Computed values

Compound & Theory & Remark & Result \\
\hline
Se-Ge-As-Sb glass (23 at.% Ge, 18 at.% As and 18 at.% Sb, balance Se) & r2SCAN+rVV10 & a learned potential made the glass & phonon heat capacity C_v(100 K) in the harmonic approximation 0.209 J/g·K; phonon heat capacity C_v(150 K) in the harmonic approximation 0.248 J/g·K; phonon heat capacity C_v(200 K) in the harmonic approximation 0.266 J/g·K; phonon heat capacity C_v(250 K) in the harmonic approximation 0.276 J/g·K; phonon heat capacity C_v(300 K) in the harmonic approximation 0.281 J/g·K; phonon heat capacity C_v(400 K) in the harmonic approximation 0.287 J/g·K \\
glassy Fe-P (16 at.% P, balance Fe) & DFT (r2SCAN) & a learned potential made the glass & phonon heat capacity C_v(500 K) in the harmonic approximation 0.463 J/g·K; phonon heat capacity C_v(600 K) in the harmonic approximation 0.469 J/g·K \\
hafnium strontium oxide glass (Hf0.57Sr0.43O1.57) & r2SCAN+rVV10 & a learned potential made the glass & phonon heat capacity C_v(100 K) in the harmonic approximation 0.148 J/g·K; phonon heat capacity C_v(150 K) in the harmonic approximation 0.210 J/g·K; phonon heat capacity C_v(200 K) in the harmonic approximation 0.256 J/g·K; phonon heat capacity C_v(250 K) in the harmonic approximation 0.288 J/g·K; phonon heat capacity C_v(300 K) in the harmonic approximation 0.311 J/g·K; phonon heat capacity C_v(400 K) in the harmonic approximation 0.340 J/g·K \\
germanium silicon boron phosphorus oxide glass (Ge0.31Si0.27B0.23P0.19O1.98) & r2SCAN+rVV10 & a learned potential made the glass; the cells have voids & phonon heat capacity C_v(500 K) in the harmonic approximation 0.831 J/g·K; phonon heat capacity C_v(600 K) in the harmonic approximation 0.885 J/g·K \\
glassy Fe9Ta & DFT (r2SCAN) & a learned potential made the glass & phonon heat capacity C_v(500 K) in the harmonic approximation 0.355 J/g·K; phonon heat capacity C_v(600 K) in the harmonic approximation 0.358 J/g·K \\
amorphous Si60N21B11H8 at 2.279 g/cm³ & r2SCAN+rVV10 & a learned potential made the glass; the alloy has partly unmixed & phonon heat capacity C_v(100 K) in the harmonic approximation 0.270 J/g·K; phonon heat capacity C_v(150 K) in the harmonic approximation 0.442 J/g·K; phonon heat capacity C_v(200 K) in the harmonic approximation 0.581 J/g·K; phonon heat capacity C_v(250 K) in the harmonic approximation 0.689 J/g·K; phonon heat capacity C_v(300 K) in the harmonic approximation 0.773 J/g·K; phonon heat capacity C_v(400 K) in the harmonic approximation 0.890 J/g·K \\
amorphous B41Si40Ti19 oxide & r2SCAN+rVV10 & a learned potential made the glass & phonon heat capacity C_v(100 K) in the harmonic approximation 0.292 J/g·K; phonon heat capacity C_v(150 K) in the harmonic approximation 0.438 J/g·K; phonon heat capacity C_v(200 K) in the harmonic approximation 0.562 J/g·K; phonon heat capacity C_v(250 K) in the harmonic approximation 0.668 J/g·K; phonon heat capacity C_v(300 K) in the harmonic approximation 0.759 J/g·K; phonon heat capacity C_v(400 K) in the harmonic approximation 0.900 J/g·K \\
SiB12.833C2N0.833 glass (mass density 1.938 g cm⁻³) & r2SCAN+rVV10 & a learned potential made the glass & phonon heat capacity C_v(500 K) in the harmonic approximation 1.55 J/g·K; phonon heat capacity C_v(600 K) in the harmonic approximation 1.68 J/g·K \\
amorphous Zn58Sn30Ga12 oxide & r2SCAN+rVV10 & a learned potential made the glass & phonon heat capacity C_v(500 K) in the harmonic approximation 0.513 J/g·K; phonon heat capacity C_v(600 K) in the harmonic approximation 0.528 J/g·K \\
zinc aluminum indium silicon oxide glass (Zn0.55Al0.26In0.13Si0.06O1.255) & r2SCAN+rVV10 & a learned potential made the glass & phonon heat capacity C_v(100 K) in the harmonic approximation 0.226 J/g·K; phonon heat capacity C_v(150 K) in the harmonic approximation 0.330 J/g·K; phonon heat capacity C_v(200 K) in the harmonic approximation 0.413 J/g·K; phonon heat capacity C_v(250 K) in the harmonic approximation 0.476 J/g·K; phonon heat capacity C_v(300 K) in the harmonic approximation 0.523 J/g·K; phonon heat capacity C_v(400 K) in the harmonic approximation 0.586 J/g·K \\
tin zirconium indium zinc oxide glass (Sn0.75Zr0.11In0.09Zn0.05O1.905) & r2SCAN+rVV10 & a learned potential made the glass & phonon heat capacity C_v(100 K) in the harmonic approximation 0.158 J/g·K; phonon heat capacity C_v(150 K) in the harmonic approximation 0.238 J/g·K; phonon heat capacity C_v(200 K) in the harmonic approximation 0.301 J/g·K; phonon heat capacity C_v(250 K) in the harmonic approximation 0.349 J/g·K; phonon heat capacity C_v(300 K) in the harmonic approximation 0.383 J/g·K; phonon heat capacity C_v(400 K) in the harmonic approximation 0.427 J/g·K \\
amorphous Mg36Al35Hf29 oxide & r2SCAN+rVV10 & a learned potential made the glass & phonon heat capacity C_v(500 K) in the harmonic approximation 0.572 J/g·K; phonon heat capacity C_v(600 K) in the harmonic approximation 0.595 J/g·K \\
C:H glass (6 at.% H, mass density 3.468 g cm⁻³) & r2SCAN+rVV10 & a learned potential made the glass; the glass is under strong stress & phonon heat capacity C_v(500 K) in the harmonic approximation 1.15 J/g·K; phonon heat capacity C_v(600 K) in the harmonic approximation 1.36 J/g·K \\
zirconium silicon aluminum titanium oxide glass (Zr0.66Si0.15Al0.1Ti0.09O1.95) & r2SCAN+rVV10 & a learned potential made the glass & phonon heat capacity C_v(500 K) in the harmonic approximation 0.623 J/g·K; phonon heat capacity C_v(600 K) in the harmonic approximation 0.648 J/g·K \\
glassy Fe-Al-Co-B (20 at.% Al, 20 at.% Co and 15 at.% B, balance Fe) & DFT (r2SCAN) & a learned potential made the glass & phonon heat capacity C_v(100 K) in the harmonic approximation 0.242 J/g·K; phonon heat capacity C_v(150 K) in the harmonic approximation 0.352 J/g·K; phonon heat capacity C_v(200 K) in the harmonic approximation 0.419 J/g·K; phonon heat capacity C_v(250 K) in the harmonic approximation 0.460 J/g·K; phonon heat capacity C_v(300 K) in the harmonic approximation 0.487 J/g·K; phonon heat capacity C_v(400 K) in the harmonic approximation 0.519 J/g·K \\
Te-As glass (42 at.% As, balance Te) & r2SCAN+rVV10 & a learned potential made the glass & phonon heat capacity C_v(100 K) in the harmonic approximation 0.185 J/g·K; phonon heat capacity C_v(150 K) in the harmonic approximation 0.210 J/g·K; phonon heat capacity C_v(200 K) in the harmonic approximation 0.220 J/g·K; phonon heat capacity C_v(250 K) in the harmonic approximation 0.226 J/g·K; phonon heat capacity C_v(300 K) in the harmonic approximation 0.229 J/g·K; phonon heat capacity C_v(400 K) in the harmonic approximation 0.232 J/g·K \\
(Zr0.32Ge0.05Te0.63)O2 glass & r2SCAN+rVV10 & a learned potential made the glass & phonon heat capacity C_v(500 K) in the harmonic approximation 0.462 J/g·K; phonon heat capacity C_v(600 K) in the harmonic approximation 0.477 J/g·K \\
Ge-Se-Si glass (39 at.% Se and 11 at.% Si, balance Ge) & r2SCAN+rVV10 & a learned potential made the glass & phonon heat capacity C_v(500 K) in the harmonic approximation 0.346 J/g·K; phonon heat capacity C_v(600 K) in the harmonic approximation 0.348 J/g·K \\
gallium germanium tungsten oxide glass (Ga0.51Ge0.29W0.2O1.945) & r2SCAN+rVV10 & a learned potential made the glass; the cells have voids & phonon heat capacity C_v(100 K) in the harmonic approximation 0.192 J/g·K; phonon heat capacity C_v(150 K) in the harmonic approximation 0.275 J/g·K; phonon heat capacity C_v(200 K) in the harmonic approximation 0.338 J/g·K; phonon heat capacity C_v(250 K) in the harmonic approximation 0.387 J/g·K; phonon heat capacity C_v(300 K) in the harmonic approximation 0.425 J/g·K; phonon heat capacity C_v(400 K) in the harmonic approximation 0.478 J/g·K \\
silicon zirconium boron oxide glass (Si0.71Zr0.2B0.09O1.955) & r2SCAN+rVV10 & a learned potential made the glass & phonon heat capacity C_v(100 K) in the harmonic approximation 0.243 J/g·K; phonon heat capacity C_v(150 K) in the harmonic approximation 0.373 J/g·K; phonon heat capacity C_v(200 K) in the harmonic approximation 0.480 J/g·K; phonon heat capacity C_v(250 K) in the harmonic approximation 0.569 J/g·K; phonon heat capacity C_v(300 K) in the harmonic approximation 0.644 J/g·K; phonon heat capacity C_v(400 K) in the harmonic approximation 0.756 J/g·K \\
(Hf0.52Ti0.26Zr0.22)O2 glass & r2SCAN+rVV10 & a learned potential made the glass & phonon heat capacity C_v(100 K) in the harmonic approximation 0.140 J/g·K; phonon heat capacity C_v(150 K) in the harmonic approximation 0.216 J/g·K; phonon heat capacity C_v(200 K) in the harmonic approximation 0.277 J/g·K; phonon heat capacity C_v(250 K) in the harmonic approximation 0.322 J/g·K; phonon heat capacity C_v(300 K) in the harmonic approximation 0.356 J/g·K; phonon heat capacity C_v(400 K) in the harmonic approximation 0.398 J/g·K \\
Te-Ge-Se glass (30 at.% Ge and 27 at.% Se, balance Te) & r2SCAN+rVV10 & a learned potential made the glass & phonon heat capacity C_v(500 K) in the harmonic approximation 0.251 J/g·K; phonon heat capacity C_v(600 K) in the harmonic approximation 0.252 J/g·K \\
tin magnesium gallium oxide glass (Sn0.64Mg0.29Ga0.07O1.675) & r2SCAN+rVV10 & a learned potential made the glass & phonon heat capacity C_v(100 K) in the harmonic approximation 0.170 J/g·K; phonon heat capacity C_v(150 K) in the harmonic approximation 0.264 J/g·K; phonon heat capacity C_v(200 K) in the harmonic approximation 0.338 J/g·K; phonon heat capacity C_v(250 K) in the harmonic approximation 0.394 J/g·K; phonon heat capacity C_v(300 K) in the harmonic approximation 0.435 J/g·K; phonon heat capacity C_v(400 K) in the harmonic approximation 0.488 J/g·K \\
amorphous Ge16Te63Se21 & r2SCAN+rVV10 & a learned potential made the glass & phonon heat capacity C_v(100 K) in the harmonic approximation 0.180 J/g·K; phonon heat capacity C_v(150 K) in the harmonic approximation 0.203 J/g·K; phonon heat capacity C_v(200 K) in the harmonic approximation 0.214 J/g·K; phonon heat capacity C_v(250 K) in the harmonic approximation 0.219 J/g·K; phonon heat capacity C_v(300 K) in the harmonic approximation 0.222 J/g·K; phonon heat capacity C_v(400 K) in the harmonic approximation 0.225 J/g·K \\